According to DFT-PBEsol, Mn3Co4Al (space group Cmcm) has a V/N of 11.1 Å3/atom. At the DFT-PBEsol level, Lu3TiSn2N2 (space group P3m1, #156) shows a V/N of 17.3 Å3/atom. According to DFT-r2SCAN, ScBiS3 (space group P-1) (P-1 order with 58% unlike pairs) has a V/N of 25.1 Å3/atom. According to DFT-r2SCAN, CaIn2SiO6 (space group Cc, #9) (under an applied pressure of 6 GPa) has a V/N of 12.4 Å3/atom. According to r²SCAN+SOC, SrMoS3 (space group Pm-3m, #221) (under an applied pressure of 6 GPa) has a V/N of 20.3 Å3/atom. According to DFT-PBEsol, AgZnInTe3 (space group Cm) has a V/N of 31.3 Å3/atom. According to PET-OMat-S (machine-learned potential), TiTa3B4 (space group Pmm2, #25) has a V/N of 11.2 Å3/atom. According to DFT-PBEsol, SrMg2Ir4Si4 (space group I-42m) has a V/N of 17.8 Å3/atom. According to rVV10, C8H9NSe (space group P-1, #2) has a V/N of 10.3 Å3/atom. According to DFT-r2SCAN, TaTiMo5Pd (space group Immm) has a V/N of 15.8 Å3/atom. At the DFT-PBEsol level, MnIr2Al3 (space group P4/mmm) shows a V/N of 13.0 Å3/atom. At the PET-OMat-S (machine-learned potential) level, PrRhSi (space group P4/nmm, #129) shows a V/N of 20.8 Å3/atom.